Task: estimate the DD-r2SCANH with spin-orbit coupling result for filled skutterudite CeFe4P12 (No. 204).
Answer: excess of the smallest direct bandgap over the fundamental bandgap at the DD-r2SCANH level 0.02 eV

Task: estimate the DD-r2SCANH with spin-orbit coupling result for K2MgSiTe4 (No. 121).
Answer: excess of the smallest direct bandgap over the fundamental bandgap at the DD-r2SCANH level 0.12 eV